First-principles data

At the HSE06+D3 level, orthorhombic CTe2 (carbon ditelluride) (space group Pbcn, no. 60) (+1.6% biaxial strain in the (001) plane, other dimensions held) shows a calculated smallest direct gap of 1.718 eV, a mh* (harmonic average over directions) of 0.543 m₀, an E(ε) − E(0) of 0.432 meV per atom and a direction-averaged in-plane stress σip (positive for tension) of 0.125 GPa.